{"formula": "wurtzite GaN", "case": "interstitial oxygen, q = +1, spin S = 1/2", "xc": "PBEsol", "remark": "from a small supercell, whose images affect the defect strongly", "shortest O–N interatomic distance [Å]": 1.35, "spring constant for stretching between oxygen and the closest nitrogen atom [eV/Å²]": 33.5, "shortest O–Ga interatomic distance [Å]": 1.93, "spring constant for stretching between oxygen and the closest gallium atom [eV/Å²]": 6.3, "interatomic distance r_O–Ga (2nd nearest Ga) [Å]": 1.94, "O–Ga stretching force constant for the 2nd nearest Ga atom [eV/Å²]": 5.8}